According to DFT-r2SCAN, BiRbS$_2$ (R$\bar{3}$m) has a net magnetic moment μ of 0.0 μB per atom.
According to DFT-HSE06, Al$_2$Ge$_2$O$_7$ (C2/m) has a net magnetic moment μ of 0.0 μB per atom.
According to DFT-r2SCAN, CaPdAu2 (P4/mmm) has a net magnetic moment μ of 0.0 μB per atom.
At the DFT-r2SCAN level, K$_2$HfB$_2$O$_6$ (P$\bar{3}$m1) shows a net magnetic moment μ of 0.0 μB per atom.
At the optB86b-vdW level, HgNa$_4$P$_2$ (R$\bar{3}$m) shows a net magnetic moment μ of 0.0 μB per atom.
According to DFT-r2SCAN, Zr2CoH5 (P4/ncc) has a net magnetic moment μ of 0.2 μB per atom.
According to DFT-PBE, AuBaLi (P$\bar{6}$m2) has a net magnetic moment μ of 0.0 μB per atom.
According to DFT-r2SCAN, BePd$_2$Si (Fm$\bar{3}$m) has a net magnetic moment μ of 0.0 μB per atom.
At the DFT-r2SCAN level, LaNiIrH2 (P-6m2) shows a net magnetic moment μ of 0.0 μB per atom.
According to DFT-r2SCAN, K2SrTa2O7 (I4/mmm) has a net magnetic moment μ of 0.0 μB per atom.
At the r2SCAN+rVV10 level, ZrO$_2$ (P2$_1$/m) shows a net magnetic moment μ of 0.0 μB per atom.
According to DFT-r2SCAN, PdSi$_3$As$_4$ (I$\bar{4}$2m) has a net magnetic moment μ of 0.0 μB per atom.
At the DFT-r2SCAN level, Pb$_2$TlRbF$_6$ (Amm2) shows a net magnetic moment μ of 0.0 μB per atom.
According to DFT-r2SCAN, KRbCs$_2$Br$_4$ (R$\bar{3}$m) has a net magnetic moment μ of 0.0 μB per atom.
According to DFT-r2SCAN, MoTi$_3$Y$_2$O$_{12}$ (P2$_1$/c) has a net magnetic moment μ of 0.0 μB per atom.
At the DFT-r2SCAN level, AlW$_2$Sc$_2$C$_2$N (P6$_3$/mmc) shows a net magnetic moment μ of 0.0 μB per atom.
At the DFT-r2SCAN level, MoLiO$_3$ (Imm2) shows a net magnetic moment μ of 0.0 μB per atom.
At the DFT-r2SCAN level, hP16-WB$_3$ (P6$_3$/mmc) shows a net magnetic moment μ of 0.0 μB per atom.
According to DFT-PBEsol, ZrCu$_2$TeI$_4$ (I4) has a net magnetic moment μ of 0.0 μB per atom.
At the r2SCAN+D4 level, Al$_2$CF$_2$ (R3m) shows a net magnetic moment μ of 0.0 μB per atom.
According to DFT-r2SCAN, tetragonal CsCaTaO4 (I-4) has a net magnetic moment μ of 0.0 μB per atom.
According to DFT-r2SCAN, K2TeCl4 (I4/mmm) has a net magnetic moment μ of 0.0 μB per atom.
According to DFT-r2SCAN, WMnLi$_2$O$_6$ (R3) (remark: the magnetic order is undecided) has a net magnetic moment μ of 0.3 μB per atom.
According to r2SCAN+rVV10, MgSnSb2 (P-4m2) has a net magnetic moment μ of 0.0 μB per atom.
At the DFT-PBEsol level, Ac2MgHfO6 (P21/c) shows a net magnetic moment μ of 0.0 μB per atom.
According to DFT-r2SCAN, PtNiFeGe (Pmmm) has a net magnetic moment μ of 0.0 μB per atom.
At the DFT (LDA) level, Ga$_4$CoV$_6$ (P4/mmm) shows a net magnetic moment μ of 0.0 μB per atom.
At the r2SCAN+rVV10 level, BiZn$_4$K$_4$P$_3$ (Cm) shows a net magnetic moment μ of 0.0 μB per atom.
At the r2SCAN+rVV10 level, CuLuTe$_2$ (P2/m) shows a net magnetic moment μ of 0.0 μB per atom.
At the DFT-r2SCAN level, BeTcNb$_2$ (Fm$\bar{3}$m) shows a net magnetic moment μ of 0.0 μB per atom.
At the DFT-r2SCAN level, ReAgO$_4$ (Imma) shows a net magnetic moment μ of 0.0 μB per atom.
At the DFT-PBEsol level, VMg$_2$N$_3$ (Cc) shows a net magnetic moment μ of 0.0 μB per atom.